Simulation summary

| formula | symmetry | functional | remark | heat of formation [eV/atom] | measured |
|---|---|---|---|---|---|
| In₃Al₃Se₂S₄ | P1 | PET-OMAD-S (machine-learned potential) | - | -0.73 | - |
| GaAlAg₂O₄ | P2/m | PBEsol | - | -1.65 | - |
| BiSn₄In₂Ni₆Sb | P1 | N12 | doubtful: it includes the strain energy of another functional's geometry | -0.30 | - |
| Ti₂P | Pnma | r2SCAN | - | -1.17 | - |
| Ni₂Ge | P-62m | MACE-MPA-0 (machine-learned potential) | doubtful: it relaxed to a cell whose proportions differ from the given one's by over 8% | -0.30 | Ni2Ge (Pnma): formation enthalpy = -110.1 kJ/mol |
| SnInPd | R3m | SevenNet-0 (machine-learned potential) | - | -0.28 | - |
| Ni6Cu2SnPb11 | Pm | PBEsol | - | 0.10 | - |
| Cu₆BaAs₂ | P4/mmm | optB88-vdW | doubtful: it includes the strain energy of another functional's geometry | -0.28 | - |
| In₃AuAg₄ | P2/m | r2SCAN | doubtful: it includes the strain energy of another functional's geometry | -0.04 | - |
| NbRhAu | I4mm | RPA@r2SCAN | - | -0.33 | - |
| Hf5MoC4N2 | C2/m | r2SCAN | - | -1.31 | - |
| GaCoMoC | P-3m1 | r2SCAN+rVV10 | - | -0.05 | - |
| NiIrFe₄Si₂ | P-4m2 | HSE06 | doubtful: it includes the strain energy of another functional's geometry | -0.35 | - |
| CoScSiC | Pmc2₁ | PBEsol | - | -0.19 | - |
| ZrTaHf₂S₈ | P3m1 | rSCAN | doubtful: it includes the strain energy of another functional's geometry | -1.64 | - |
| Cu₅Pt₃ | I-4m2 | BEEF-vdW | - | -0.14 | - |